{"compound": "rhombohedral Ca1 Zn17 Zr1", "space_group": "R3m", "method": "r2SCAN", "cell volume per atom [Å3/atom]": 15}